{"compound": "Hf2N2O", "space_group": "P21/m", "system": "(010) surface plane, 5.1 Å slab", "method": "r²SCAN+rVV10", "ionization energy [eV]": 4.10}
{"compound": "La3ZrSb5", "space_group": "P63/mcm", "system": "neutral V_{Sb} (7-fold site), supercell size: 36 atoms", "method": "HSE06", "density of states within about 0.4 eV of the Fermi level [states/eV per atom]": 0.239}
{"compound": "W4C3Si", "space_group": "P63/mmc", "method": "mBEEF", "formation energy [eV/atom]": 0.32}
{"compound": "MoRhPt", "space_group": "I4mm", "method": "PBEsol", "density of states within about 0.2 eV of the Fermi level [states/eV per atom]": 0.778, "mean Fermi velocity [10⁵ m/s]": 4.996, "shear modulus (Hill average) [GPa]": 140.4, "Young's modulus (Hill average) [GPa]": 361.8, "elastic constant C11 [GPa]": 519.7, "elastic constant C12 [GPa]": 115.6}
{"compound": "Ag4SbSe4", "space_group": "C2/m", "system": "(110) surface plane, 14.7 Å slab", "method": "PBEsol", "mean distance to the nearest neighbour [Å]": 2.547, "distance between the film's outermost nuclei [Å]": 14.58, "shortest distance between two atoms [Å]": 2.439}
{"compound": "Sn2HgBi2", "space_group": "P4/mbm", "system": "(100) surface plane, 12.9 Å slab", "method": "HSE06", "density of states within about 0.2 eV of the Fermi level [states/eV per atom]": 0.237}
{"compound": "V6Ga2C", "space_group": "I4/mmm", "system": "(101) surface plane, 8.8 Å slab", "method": "r²SCAN+SOC", "calculated band gap [eV]": 0.00}
{"compound": "Ni3InSnS2", "space_group": "R-3m", "system": "neutral Sn_{In}, supercell size: 28 atoms", "method": "r²SCAN", "density of states within about 0.4 eV of the Fermi level [states/eV per atom]": 0.455}
{"compound": "TiNb2WAl12", "space_group": "Cmm2", "system": "neutral V_{Nb} (site 1 of 2), vs. pure elements, 48 atoms/cell", "method": "r²SCAN-L", "remark": "doubtful: it includes the strain energy of another functional's geometry", "formation energy [eV]": 2.60}
{"compound": "ordered Ba0.5Ca0.5MgPH", "space_group": "Imma", "method": "PET-OMat-S (machine-learned potential)", "formation energy [eV/atom]": -0.77}
{"compound": "Fe2Co2Pt", "space_group": "R3m", "system": "neutral V_{Fe} (next to 6 Co and 6 Fe), vs. pure elements, 35 atoms/cell", "method": "PBEsol", "formation energy [eV]": 1.97}
{"compound": "Cs2RbScF6", "system": "(110)-oriented slab, about 13 Å thick, orientation given in the ordered crystal's axes, with chlorine in place of the outermost fluorine", "method": "HSE06", "ionization energy [eV]": 6.72}